Computed values

We ran PBEsol on orthorhombic ordered Ta0.5Nb0.5O2 [Pmmm] (+1.2% strain applied along the [010] axis) and found that its density of states within about 0.4 eV of the Fermi energy is 0.410 states/eV per atom and its uniaxial stress (tension positive) is 5.533 GPa.
We ran PBEsol on IrGa3 [P42/mnm] and found that its density of states within about 0.4 eV of the Fermi energy is 0.204 states/eV per atom.
We ran LDA on trigonal Nb2Cr2C3Si [P3m1] and found that its density of states within about 0.4 eV of the Fermi energy is 0.735 states/eV per atom, its spin polarization around the Fermi energy is 14.12 % and its max. atomic spin moment ms is 1.101 μ_B.
We ran r2SCAN on hexagonal Mo3ZrN4 [P-6m2] (ordering with P3m1 symmetry, 6% of pairs unlike) and found that its density of states within about 0.4 eV of the Fermi energy is 0.419 states/eV per atom and its energy difference ΔE with respect to the P-3m1 ordered configuration is 19.49 meV/atom.
We ran PBE on T2-Mo5B2Si and found that its density of states within about 0.4 eV of the Fermi energy is 0.630 states/eV per atom.
When orthorhombic AlGaCo8Y2 [Cmmm] is calculated with PBEsol, the density of states within about 0.4 eV of the Fermi energy is 1.345 states/eV per atom, the spin polarization around the Fermi energy is -56.82 % and the max. atomic spin moment ms is 1.165 μ_B.
We ran r2SCAN on tetragonal Cu3Ba2O4Cl2 [I4/mmm] (strained +0.75% in shear between [001] and [100]) and found that its density of states within about 0.4 eV of the Fermi energy is 0.295 states/eV per atom, its strain energy Es is 0.050 meV/atom and its shear stress σs is 0.111 GPa.
We ran LDA on TaSeS [P-6m2] (remark: doubtful) and found that its density of states within about 0.4 eV of the Fermi energy is 0.638 states/eV per atom.
When monoclinic Hf3Zr4N7 [C2/m] (under biaxial strain of +3% in the (001) plane) is calculated with WC, the density of states within about 0.4 eV of the Fermi energy is 0.307 states/eV per atom.
When monoclinic AlAuRu3B7 [Pm] is calculated with PBEsol, the density of states within about 0.4 eV of the Fermi energy is 0.272 states/eV per atom.
When trigonal Al3B3N5As [P3m1] (at the lattice parameters of Al3B3N5P) is calculated with SCAN (remark: doubtful: the cells may differ in a second way, such as a distortion that only some of them made, so their differences needn't come from the stated change), the density of states within about 0.4 eV of the Fermi energy is 0.110 states/eV per atom.
When tetragonal Ru2Pb3O7 [I4/mmm] is calculated with PBE, the density of states within about 0.4 eV of the Fermi energy is 0.526 states/eV per atom and the spin polarization around the Fermi energy is 0.03 %.